Ba3Pt8In (R3m) by r²SCAN -> imaginary part of the interband dielectric function at 0.5 eV 40, imaginary part of the interband dielectric function at 0.75 eV 27, imaginary part of the interband dielectric function at 1 eV 20, imaginary part of the interband dielectric function at 1.25 eV 20, imaginary part of the interband dielectric function at 1.5 eV 27, imaginary part of the interband dielectric function at 2 eV 26